DFT results

| crystal | symmetry | theory | result |
|---|---|---|---|
| Ni3Ga2S2 | R-3m | DFT (r2SCAN) | volume 14.1 Å³/atom |
| CuPdSbS$_3$ | P2$_1$2$_1$2$_1$ | r2SCAN shifted to the HSE06 gap | refractive index at 589 nm (along a) 3.56; refractive index at 589 nm (along b) 4.88; refractive index at 589 nm (along c) 4.65 |
| CsScP$_2$SeS$_6$ | C2 | r2SCAN+rVV10 | nearest neighbours (P–S) 2.02 Å; nearest neighbours (P–Se) 2.30 Å; nearest neighbours (Sc–S) 2.57 Å; nearest neighbours (Cs–Se) 3.59 Å |
| MnFe$_2$NiN | P4/mmm | DFT (r2SCAN) | field gradient Vzz (Mn) -4.95 ×10²¹ V/m²; field gradient's asymmetry (Mn) 0.00; quadrupole coupling size (Mn) 39.5 MHz; highest NQR line (Mn) 11.9 MHz; field gradient Vzz (Fe) -6.52 ×10²¹ V/m²; field gradient's asymmetry (Fe) 0.44 |
| Mo2MnFe3 | P63/mmc | DFT (r2SCAN) | states at the Fermi level per eV per atom of its element (Mo 4d) 0.88; states at the Fermi level per eV per atom of its element (Mn 3d) 0.57; states at the Fermi level per eV per atom of its element (Fe 3d) 0.66 |
| Sb$_2$O$_2$(CO$_3$) | Cm | r2SCAN+rVV10 | elastic constant (C44) 15.2 GPa; elastic constant (C55) 20.3 GPa; elastic constant (C66) 27.9 GPa; elastic constant (C15) 2.5 GPa; elastic constant (C25) -2.2 GPa; elastic constant (C35) 11.3 GPa |
| Tl$_4$Pa$_3$SbO$_{12}$ | Im$\bar{3}$m | r2SCAN with spin–orbit coupling | r2SCAN gap with the coupling 2.27 eV |
| SrPtSn$_4$ | Cmcm | DFT (r2SCAN) | colour CIELAB (L*) 84; colour CIELAB (a*) 2; colour CIELAB (b*) 2; colour CIELAB (C*) 3 |
| SbTe$_2$ | P$\bar{3}$m1 | r2SCAN+rVV10 | reflectance (450 nm) 64 %; reflectance (550 nm) 55 %; reflectance (633 nm) 44 %; reflectance (650 nm) 41 % |
| CaSc$_2$Rh$_3$ | P4/mmm | DFT (r2SCAN) | states at the Fermi level 0.32 per eV per atom |
| NbS | Pnma | DFT (r2SCAN) | mean Bader charge (Nb) 1.26 e; mean Bader charge (S) -1.26 e |
| Ag$_6$Ga$_5$Al | C2/m | DFT (r2SCAN) | permittivity at 633 nm (ε1) -23; permittivity at 633 nm (ε2) 20 |
| Ce$_3$Pt$_3$In$_2$Sn | Amm2 | DFT (r2SCAN) | electrons per atom (filled shells, Sn 5p) 2.7; band centre from the Fermi level (filled shells, Sn 5p) -2.75 eV |
| Gd3AlVS7 | P63 | DFT (r2SCAN) | quadrupole coupling size (Al) 0.673 MHz; highest NQR line (Al) 0.202 MHz; field gradient Vzz (V) -0.80 ×10²¹ V/m²; field gradient's asymmetry (V) 0.09; quadrupole coupling size (V) 1.01 MHz; highest NQR line (V) 0.216 MHz |
| CrNbF6 | I4/mmm | r2SCAN+U | largest spin moment within a sphere 3.11 μB |
| Cs$_2$K$_3$CuAs$_2$ | P6$_3$/mmc | r2SCAN+rVV10 | energy above hull 10 meV/atom; cohesive energy 2.28 eV/atom; density 3.44 g/cm³ |